At the r2SCAN+rVV10 level, antiperovskite La3AlN shows a ΔH_f of -0.91 eV per atom.

At the the Bethe-Salpeter equation (on r2SCAN's bands) level, Na3CrO3F3 in #146 shows a BSE-calculated electron–hole binding energy of the lowest-lying spin-singlet exciton of 3.639 eV, a first bright exciton energy above S_1 of 1221 meV, a total oscillator strength f_tot of the first bright exciton of 0.38 per nm³, an oscillator strength of the first bright exciton along its strongest polarization direction of 0.6 per nm³ and an energy of the lowest singlet exciton relative to the lowest triplet of 605.3 meV.